First-principles data

Q: What does r2SCAN meta-GGA give for Cr5Ag7O12 in C2, no. 5?
A: The magnetization M is 0.62 Bohr magnetons per atom.

Q: What does GGA-PBEsol give for stannite-type Cu2FeSnSe4?
A: The magnetization M is 0.45 Bohr magnetons per atom.

Q: What does HSE06 hybrid DFT give for FeAlNP in P3m1, no. 156 (remark: not the ground state)?
A: The magnetization M is 1.17 Bohr magnetons per atom.

Q: What does HSE06 hybrid DFT give for Bi2RuAlO6 in P4/mmm (at 8 GPa)?
A: The magnetization M is 0.12 Bohr magnetons per atom.

Q: What does GGA-PBEsol give for Ce2MnN2Cl2 in I4/mmm, no. 139 (ε_[001] = +1%, uniaxial) (remark: doubtful)?
A: The magnetization M is 0.22 Bohr magnetons per atom.

Task: estimate the rVV10 result for CdNiCl4 in C2/m, no. 12 (uniaxial [010] strain of +2.4%, laterally clamped).
Answer: magnetization M 0.33 Bohr magnetons per atom

Q: What does GGA-PBE give for Sc2CoFeO6 in R3, no. 146?
A: The magnetization M is 0.10 Bohr magnetons per atom.

Q: What does GGA-PBEsol give for CdMnTe2 in Pmmm, no. 47 (sheared by +3.6% between the [010] and [100] axes)?
A: The magnetization M is 0.00 Bohr magnetons per atom.

Q: What does GGA-PBE give for Mn2PtNi5 in Pmmm?
A: The magnetization M is 1.15 Bohr magnetons per atom.

Task: estimate the GGA-PBEsol result for TiAl3O6 in R3, no. 146.
Answer: magnetization M 0.10 Bohr magnetons per atom

Task: estimate the PBE+U result for Na2NiSbF7 in Imma, no. 74.
Answer: magnetization M 0.00 Bohr magnetons per atom

Task: estimate the GGA-PBEsol result for Fe3Pd4Pt in I4/mmm, no. 139 (at the lattice parameters of Fe3Co4Pt).
Answer: magnetization M 1.15 Bohr magnetons per atom

Q: What does GGA-PBEsol give for Sr2CoTeO6 in I4/m, no. 87?
A: The magnetization M is 0.30 Bohr magnetons per atom.

Q: What does LAK give for NdCd in Pm-3m, no. 221 ((110)-plane biaxial strain: +1%)?
A: The magnetization M is 1.99 Bohr magnetons per atom.

Task: estimate the GGA-PBEsol result for Al2RuFeO6 in C2/m, no. 12.
Answer: magnetization M 0.23 Bohr magnetons per atom

Q: What does revPBE give for Cr2AlNbSe6 in R3, no. 146 ((0001)-plane biaxial strain: +1.5%)?
A: The magnetization M is 0.40 Bohr magnetons per atom.